Computed values

crystal & symmetry & system & functional & remark & magnetization M [μB per atom] & lab value \\
\hline
CuAu-I-type MnPd & - & - & DFT-r2SCAN & not the ground state & 2.3 & - \\
MnPtCu2 & I4/mmm & +4.5% uniaxial strain along [110] & DFT-PBEsol & - & 1.0 & - \\
HfMn2Nb & P4/mmm & - & DFT-PBEsol & - & 0.1 & - \\
Co4Ni & Immm & - & DFT-PBEsol & - & 1.4 & - \\
Au5Cr & P4/mmm & - & AM05 & not the ground state & 0.6 & - \\
CoO6PbRu & P312 & under 8 GPa & DFT-r2SCAN & - & 0.3 & - \\
AuV & P4/nmm & under 4 GPa & r2SCAN+SOC & - & 0.4 & - \\
CrRh4 & I4/m & - & DFT (LDA) & - & 0.2 & - \\
CoIr5 & P4/mmm & - & DFT-HSE06 & - & 0.3 & - \\
ilmenite-type MnNiO3 & R-3 & -3% biaxial strain in the (0001) plane, other dimensions held & DFT-PBEsol & - & 0.2 & unstrained MnNiO3 (R-3): saturation moment per atom 0.152 μB (0 K) \\
elpasolite Cs2CuF6K & - & - & DFT (LDA) & - & 0.2 & - \\
BGd2 & R-3m & - & PBEsol+U & - & 5.3 & - \\
CoV & Pm-3m & - & DFT (LDA) & - & 0.8 & - \\
Co2SbSiY & I4mm & - & DFT-PBEsol & - & 0.2 & - \\
VGaF6 & R-3 & - & LDA+U & - & 0.2 & - \\
Sr2Cr3As2O2 & I-4m2 & - & DFT (LDA) & - & 0.4 & - \\
CeCuOS & P4/nmm & - & BEEF-vdW & - & 0.2 & - \\
Cu4FeS4 & I-42m & +3% axial strain along [001] at fixed cross-section & DFT-r2SCAN & - & 0.4 & - \\
Fe8In & I4/mmm & - & DFT (LDA) & - & 2.1 & - \\
FeNi2Pt2 & C2/m & - & DFT-PBEsol & - & 0.9 & - \\
ilmenite-type manganese titanate & - & - & SCAN & - & 0.0 & - \\
GeMn2Pt & P4/mmm & -1.2% axial strain in the [100] direction & DFT-r2SCAN & - & 2.0 & - \\
K2BiRuO6 & Fm-3m & - & WC & - & 0.1 & - \\
VIr & Pm-3m & - & DFT-r2SCAN & - & 0.9 & - \\
MnNiCu2 & I4/mmm & - & HISS & - & 1.2 & - \\
Sc2Se4Ti & Cmmm & - & DFT (LDA) & doubtful: the smearing may have much effect on the result & 0.0 & - \\
CuCoZnGa & F-43m & - & DFT-HSE06 & - & 0.4 & - \\
AlCoRu & Cmcm & - & DFT-HSE06 & - & 1.0 & - \\
Co2MnPd & P4mm & under 9 GPa & AM05 & - & 1.8 & - \\
Ni4O8SiSn & F-43m & - & DD-r2SCANH & - & 0.6 & - \\
AuCa2Co3 & R-3m & -2% equibiaxial strain in (10-10) & PBEsol+SOC & - & 0.6 & - \\
Al2MnPb & I4/mmm & in the unit cell of MnGaAl2 & LDA+SOC & - & 0.4 & - \\